PtPd₇Co in Imm2 | EAM (force field) | shear modulus (Hill average): 61.06 GPa | Young's modulus (Hill average): 166.2 GPa | highest zone-centre vibration of the computed cell: 205.5 cm⁻¹ | Poisson's ratio (Hill average): 0.361 | longitudinal speed of sound in a polycrystal: 4.671 km/s | transverse speed of sound in a polycrystal: 2.179 km/s
Pb3ZnSTe3 in Amm2 | PET-OMat-S (machine-learned potential) | shear modulus (Hill average): 14.20 GPa | Young's modulus (Hill average): 36.68 GPa | Poisson's ratio (Hill average): 0.291 | longitudinal speed of sound in a polycrystal: 2.648 km/s | transverse speed of sound in a polycrystal: 1.437 km/s | elastic Debye temperature: 148.5 K
As₂OS₂ in P1 | SevenNet-0+D3(BJ) (machine-learned potential) | shear modulus (Hill average): 10.65 GPa | Young's modulus (Hill average): 27.22 GPa | Poisson's ratio (Hill average): 0.278
Al₄GaIn₃As₈ in Pm | PET-MAD-S 1.6 (machine-learned potential) | shear modulus (Hill average): 33.87 GPa | Young's modulus (Hill average): 86.06 GPa | Poisson's ratio (Hill average): 0.271 | Vickers hardness (empirical estimate): 5.114 GPa
GaCu₄Te₅ in R3m | PET-OMAD-S (machine-learned potential) | shear modulus (Hill average): 8.42 GPa | Young's modulus (Hill average): 24.08 GPa | elastic constant C11: 73.32 GPa | elastic constant C12: 53.01 GPa | elastic constant C13: 47.09 GPa | elastic constant C33: 75.04 GPa
K₂CsBr₃ in I4/mmm | DFT-HSE06 | shear modulus (Hill average): 6.48 GPa | Young's modulus (Hill average): 16.58 GPa | elastic constant C11: 20.52 GPa | elastic constant C12: 12.27 GPa | elastic constant C13: 4.61 GPa | elastic constant C33: 28.35 GPa
ZnHg₃Se₄ in I4̄2m | Stillinger-Weber (force field) | shear modulus (Hill average): 20.86 GPa | Young's modulus (Hill average): 55.56 GPa | elastic constant C11: 76.47 GPa | elastic constant C12: 44.19 GPa | elastic constant C13: 44.54 GPa | elastic constant C33: 76.45 GPa
VTa₂O₆ in C2/m | CHGNet 0.3.0 (machine-learned potential) | shear modulus (Hill average): 39.49 GPa | Young's modulus (Hill average): 103.0 GPa | Poisson's ratio (Hill average): 0.304 | longitudinal speed of sound in a polycrystal: 4.405 km/s | transverse speed of sound in a polycrystal: 2.336 km/s | elastic Debye temperature: 330.8 K